DFT results

When Cd5OSe4 [I-4m2, No. 119] is calculated with r²SCAN, the density is 5.805 g/cc, the ⟨d_NN⟩ is 2.530 Å, the unit-cell edge length a is 4.251 Å, the c is 28.30 Å and the mean distance between the selenium site and the 4 closest atoms is 2.644 Å.